| compound | symmetry | system | method | remark | result |
|---|---|---|---|---|---|
| SiH3 on acac-precovered Rh(111) (1.3 acac/nm²) | - | 1.57 nm² cell, acac: acetylacetonate | rev-vdW-DF2 | a bond is so stretched that an adsorbate may be little more than its pieces; an adsorbed state may be short-lived | net Bader charge on the adsorbate 0.81 e; work function change on adsorption -0.16 eV; highest harmonic wavenumber of the adsorbate 2122 cm-1 |
| chlorine interstitial defect in amorphous In-Ga-Zn oxide of metal composition In:Ga:Zn = 1:4:1 | - | charge -1, as a chloride ion, with Cl bonded to Ga at 2.37 Å, Ga at 2.40 Å, In at 2.93 Å | r2SCAN | a learned potential made the glass | highest harmonic wavenumber of the defect's atoms, with the host held 290 cm-1; Bader charge of that Cl -0.66 e |
| wurtzite AlN | P63mc | interstitial Mg, charge +2, no free-carrier scattering, averaged over directions | r2SCAN + T-matrix and Boltzmann transport | this method missed its lab check on dopants that give free carriers; the defect's scattering is probably a little low | threshold defect concentration (lowering the lattice thermal conductivity at 300 K by 10%) 7.7e+18 cm⁻³; threshold defect concentration (lowering the lattice thermal conductivity at 300 K by 50%) 1.2e+20 cm⁻³ |
| adsorbed CH2CHCH2 on Co/Si-terminated CoSi2(110) | - | - | r2SCAN+rVV10//rev-vdW-DF2 | the same calculation in rev-vdW-DF2 missed its lab check | formation energy (against CH4(g) and H2(g)) 2.26 eV |
| adsorbate-free Cu(111) | - | Cl atom (bonded to Mo, and to Cu of the surface) of intact adsorbed MoO2Cl2, 1.14 nm⁻² coverage | PBEsol ΔSCF on r2SCAN+rVV10 geometries | not checked against measurements; partly dissociated, with a bond stretched by over 18%; at best metastable, as a reacted form is lower | core-level Cl 2p3/2 binding-energy shift (relative to Cl bonded to Mo in gaseous MoO2Cl2, after adding the adsorbate-free surface's work function) -2.95 eV |
| amorphous multicomponent oxide with In, Ga and Zn cations in a mole ratio of 2:1:2 | - | Ga atom (bonded to 4 O at 1.81 to 1.91 Å), melt-quench model no. 1, without defects | HSE06 on r2SCAN geometries | such values missed their lab check; a learned potential made the glass | quadrupole coupling C_Q of ⁷¹Ga -14.8 MHz |
| magnesium oxide | Fm-3m | Al_i defect | r2SCAN with HSE06 band edges | a lower state may be missing; an unsure finite-size correction; such peaks were too low in GaN | emission peak if radiative (hole capture at charge +2) 1.90 eV |
| dissociation of Ru(C2H4)(CO)3⁺ into Ru(C2H4)(CO)2 and CO⁺ in the gas phase | - | - | ωB97M-V//ωB97X-D3(BJ) | not checked against measurements; far from the other functionals | dissociation energy at 0 K 8.73 eV |
| As-substituted Si3Ge (P-4m2, 2.08% of Si atoms replaced, dopant density 7.5×10²⁰ cm⁻³) | - | ordered alloy, periodic array of neutral dopants, site beside 2 Si and 2 Ge, at the undoped r2SCAN lattice, site symmetry mm2, no spin-orbit coupling | TASK on r2SCAN geometries | the same calculation in HSE06 missed its lab check; another form is close in energy, and other methods may prefer it; the sampled k-points may miss some valleys | Fermi level above the valence band edge 1.182 eV; optical effective mass of the electrons 0.444 m_e; unscreened plasma energy 1.53 eV |
| tetragonal barium titanate | P4mm | W_Ti defect | r2SCAN | the perfect host is probably unstable at 0 K; the spin is unsure | unpaired electrons (charge +2) 0.0; unpaired electrons (charge +1) 1 |
| β-phase Si3N4 (0001) surface with areal densities of 6.0 NH2/nm² and 6.0 NH/nm² | - | band of the symmetric N-H stretch of weakly hydrogen-bonded NH2 bonded to Si (the lower in wavenumber of 2 such; 2 modes per cell) at the reacting site after the step N-H* + MoCl5 → N-MoCl4* + HCl, cell covering 1.5 square nanometres | r2SCAN+rVV10 | such values missed their lab check in r2SCAN+rVV10; the product may have lower forms | harmonic wavenumber of the band's lowest mode 3441 cm-1; harmonic wavenumber of the band's highest mode 3449 cm-1 |
| gaseous Sc(OH) | - | name: hydroxoscandium | binary-encounter-Bethe (BEB) theory on Hartree-Fock orbitals with an ωB97M-V threshold | not checked against measurements; its ionization threshold is unsure; Hartree-Fock's electronic state may differ from DFT's; spin-contaminated | peak total electron-impact ionization cross section 7.21 Å²; electron energy at the peak of the ionization cross section 52 eV |
| adsorbate layer of CH3 on Si-terminated RhSi(011) with the MnP structure (axes c > a > b) | - | 1.58 nm² of surface per periodic cell | optB88-vdW//rev-vdW-DF2 | not checked against measurements | mean adsorption energy per adsorbate (negative if bound) (0.6 per nm²) -2.62 eV; mean adsorption energy per adsorbate (negative if bound) (2.5 per nm²) -2.63 eV; mean adsorption energy per adsorbate (negative if bound) (3.8 per nm²) -2.60 eV; mean adsorption energy per adsorbate (negative if bound) (5.1 per nm²) -2.59 eV; mean adsorption energy per adsorbate (negative if bound) (6.3 per nm²) -2.39 eV; mean adsorption energy per adsorbate (negative if bound) (7.6 per nm²) -2.25 eV |
| the aqueous cleavage of the Si-N bond of Si(OH)-NH at a corner of the cage Si4(NH)6, whose other corners bear H (a cluster model of silicon nitride) by F⁻ | - | 3 further explicit waters, etchant at 1 mol/L, associative path | PBE0-D3(BJ)/SMD//B3LYP-D4 | this method missed its lab check; the change with temperature is unreliable; ωB97M-V's Si-N barriers are far below those from measured etch rates | log10 of the Eyring rate per bond in s⁻¹ (80 °C, 1 mol/L of etchant) 4.0 |
| P21/c HfO2 co-doped with 12.5% Nb on the cation sublattice and 6.25% N on the anion sublattice | - | zero stress, one Hf28Nb4O60N4 special quasirandom structure (SQS) | HSE06 | not checked against measurements | calculated band gap (counting any defect levels) 4.2 eV |
| Y,Ge-codoped m-ZrO2 (P21/c), 6.25% Y and 3.12% Ge per cation site, compensating V_O on 1.56% of O sites | - | zero stress, one Zr29Y2GeO63 special quasirandom structure (SQS) | LDA | not checked against measurements | shortest edge of the pseudocubic cell 5.116 Å; middle edge of the pseudocubic cell 5.181 Å; longest edge of the pseudocubic cell 5.259 Å |
| monoclinic HfO2 | P21/c | C on O's site next to interstitial H, charge -1, on the O site with 4 Hf at 2.14 to 2.25 Å, atom: C with 1 H at 1.11 Å, 4 Hf at 2.16 to 2.25 Å and 4 O at 2.65 to 2.77 Å, part of the defect | HSE06 ΔSCF on r2SCAN geometries | such values missed their lab check | core-level C 1s binding-energy shift (relative to interstitial C at charge +4) -11.17 eV |
| isolated Be⁰–Nb⁰ atom pair | - | lowest-energy state found, μ > 0 for Nb(δ+) polarity | scalar-relativistic r2SCAN | - | dipole moment (0.8 Å apart) 3.58 D; dipole moment (0.9 Å apart) 3.79 D; dipole moment (1 Å apart) 3.90 D; dipole moment (1.1 Å apart) 3.94 D; dipole moment (1.2 Å apart) 3.92 D; dipole moment (1.3 Å apart) 3.81 D |
| the reaction IrO(CH2CHCH2)* → Ir(CH2CHCH2)* + O* on Ir(211) | - | - | rev-vdW-DF2 | this method puts whole depositions too far uphill | reaction energy (each species adsorbed separately) -0.71 eV |
| the gas-phase reaction MoOF4 + Si(NH2)3 → MoOF3 + SiF(NH2)3 | - | second reactant: a molecular model of a K centre, which is a threefold Si with an unpaired electron; surface modeled: silicon nitride | CCSD(T)//ωB97X-D3(BJ) | not checked against measurements; the pair has a much lower bound form, so the molecule may stay on the site instead | reaction enthalpy at 298 K -264.1 kJ/mol |
| c-boron nitride | - | Na_B defect, in the q = -2 charge state | PBEsol | - | on-site force constant of Na (in any direction) 22.7 eV/Å² |
| aluminum | Fm-3m | freestanding 0.87-nm-diameter nanowire oriented along the [100] direction, 15 atoms/cell, 300 K, I ∥ wire axis | PBEsol on rescaled r2SCAN geometries | not checked against measurements | ballistic conductance 8.02 G₀; ballistic conductance per cross-sectional area 1.03 ×10¹⁵ S/m²; ratio to the bulk's ballistic conductance per area 0.663; ratio to the bulk's conductivity (at the same constant relaxation time) 0.451 |
| dissociative electron capture by gaseous ZrCl2(NH2)2 to give ZrCl(NH2)2⁻ and atomic chlorine | - | - | CCSD(T)//ωB97X-D3(BJ) | not checked against measurements | thermochemical threshold energy at 0 K 4.44 eV |
| wurtzite ZnO | P63mc | As on Zn's site, charge +3 | r2SCAN | such values missed their lab check | initial-state O 1s binding-energy shift from the perfect crystal (mean over 4 atoms 1.7 Å from the defect's centre) 3.01 eV; initial-state O 1s binding-energy shift from the perfect crystal (one atom 3.2 Å from the defect's centre) 1.33 eV |
| gas-phase ion-pair formation e⁻ + Mo(NtBu)(OH) → Mo(OH)⁻ + NtBu⁺ (rearranged) + e⁻ | - | - | PBE0-D3(BJ)//ωB97X-D3(BJ) | not checked against measurements | thermochemical threshold energy at 0 K 10.12 eV |
| (01-12) GaF3 at the fivefold site | - | ligand transfer F* + SiHCl(CH3)2 → Cl* + SiHF(CH3)2, which hands Cl to a top Ga atom (originally bonded to 5 F), simulation cell with a 2.01 nm² cross-section parallel to the surface | rev-vdW-DF2//r2SCAN+rVV10 | r2SCAN+rVV10 missed its lab check on barriers; the ligand ends on another atom | overall barrier (largest rise from any state to a later one, desorption included) 0.54 eV |
| SiCl2F adsorbed on Si-terminated Mo5Si3(110) | - | - | RPBE//rev-vdW-DF2 | the same calculation in rev-vdW-DF2 missed its lab check | formation energy (against HF(g), SiH4(g), HCl(g) and H2(g)) -2.70 eV |
| electron-induced loss of a singly charged bromine cation from gas-phase SiClBr2 leaving neutral SiClBr and 2 free electrons | - | - | ωB97M-V//ωB97X-D3(BJ) | not checked against measurements | thermochemical threshold energy at 0 K 13.68 eV |
| hydroxylated monoclinic ZrO2 (-111) facet with 4.5 μ-OH groups per nm² | - | C atom (in C4H9S; bonded to 3 H and C) of reacted BuSH (split into C4H9S (on Zr) and H (on O)), 0.75 nm⁻² coverage | HSE06 ΔSCF on r2SCAN+rVV10 geometries | its lab check passed, but had no case like this; other products may be lower | core-level C 1s binding energy (from the vacuum level of the adsorbate-free surface, calibrated to one measured line) 289.17 eV |
| adsorbate-free Mo(110) | - | C atom (bonded to O and Mo; one of 3 alike) of intact adsorbed Mo(CO)6, 0.89 nm⁻² coverage | r2SCAN+rVV10 | partly dissociated, with a bond stretched by over 18% | bond length C-O 1.14 Å; bond length C-Mo 2.00 Å; height above the adsorbate-free surface's top heavy atom 3.6 Å |
| wurtzite AlN with Ca on 12.5% of the cation sites and Si on 12.5% of the cation sites | - | stress-free, one quasi-random Al36Ca6Si6N48 cell | LDA | not checked against measurements | lattice constant a 3.147 Å; lattice constant c 5.010 Å |
| isolated Ne⁰–Pb⁰ atom pair | - | lowest-energy electronic solution found, vs. two non-interacting atoms | scalar-relativistic CCSD(T) | not checked against measurements; lacks spin-orbit coupling, which matters here | interaction energy (1.5 Å apart) 12.20 eV; interaction energy (1.6 Å apart) 8.037 eV; interaction energy (1.8 Å apart) 3.551 eV; interaction energy (2 Å apart) 1.587 eV; interaction energy (2.2 Å apart) 0.701 eV; interaction energy (2.4 Å apart) 0.296 eV |